Calculated properties

PBE+D3(BJ) run on α-ZrNI, 2D sheet, 1-layer finished: EA = 4.50 eV
DFT (PBEsol) run on ordered CdSe₀.₅Te₀.₅(112̄0) [P3m1], film 11.3 angstroms in thickness finished: EA = 4.31 eV
DFT (PBEsol) run on InTe [I4/mcm], (101) surface, 5.4 Å film finished: EA = 4.14 eV
DFT (PBE) run on MgZn₂O₃(112̄0) [P3m1], film 8.0 angstroms in thickness finished: EA = 3.83 eV